Calculated properties

* adsorbed NH₂ on Ir(211) with preadsorbed F at 14.6 atoms/nm², 1.09 nm² cell: rev-vdW-DF2 (remark: the layer rearranges into a higher form than its reference, and a lower one may exist; the layer has a lower arrangement that the search missed) closest N(ads)–Ir(surf) contact 2.03 angstrom, internal N-H bond length of the adsorbate 1.03 angstrom
* pyridine adsorbed on bare IrO2(110), coverage 0.83 per nm², intact: rev-vdW-DF2 (remark: the thin slab distorts) shortest bond length between an N atom of the adsorbate and an Ir atom of the surface 2.07 angstrom